First-principles data

[r2SCAN+rVV10] CsCuZnS2 (space group Cmme, no. 67): magnitude of the Cu quadrupole coupling constant = 59.9 MHz, Cu NQR frequency ν_NQR (highest line) = 30.4 MHz, electric field gradient Vzz at Zn = 1.13 ×10²¹ V/m², quadrupole asymmetry parameter for zinc = 0.65, magnitude of the Zn quadrupole coupling constant = 3.34 MHz, Zn NQR frequency ν_NQR (highest line) = 0.937 MHz
[DFT (r2SCAN)] MgCoP (space group Pnma, no. 62): magnitude of the Co quadrupole coupling constant = 52.9 MHz, Co NQR frequency ν_NQR (highest line) = 10.7 MHz, electric field gradient Vzz at P = 2.18 ×10²¹ V/m², quadrupole asymmetry parameter for phosphorus = 0.46